{"formula": "diamond cubic Si", "sg": "Fd-3m", "case": "Ir on a lattice site (IrSi), q = -1", "xc": "r²SCAN + T-matrix", "remark": "not checked against measurements; rough, as its electronic state depends on the k-points", "lowest phonon resonance frequency (sharp or broad resonance) in the scattering phase shifts [THz]": 1.5}
{"formula": "4H-SiC", "case": "Ca substituting for Si (CaSi), polytype 4H, cubic (k) Si lattice site, charge state q = -2", "xc": "PBEsol (partly with r²SCAN force constants) + T-matrix", "remark": "not checked against measurements; the defect's scattering is probably a little low; a charged defect's resonance can depend on the cell's size; from a small supercell, whose images affect the defect strongly", "lowest phonon resonance frequency (sharp or broad resonance) in the scattering phase shifts [THz]": 4.7}
{"formula": "diamond (C)", "case": "Mg interstitial defect (Mg(i)), neutral charge state", "xc": "r²SCAN + T-matrix", "remark": "not checked against measurements", "lowest phonon resonance frequency (sharp or broad resonance) in the scattering phase shifts [THz]": 8.2}